Calculated properties

Q: What does vdW-DF2 give for EtSH adsorbed on bare Co(0001) (coverage 1.19 per nm², intact) (remark: at best metastable, as a reacted form is lower in r2SCAN+rVV10)?
A: The closest bonding distance of adsorbate S to surface Co is 2.33 Å.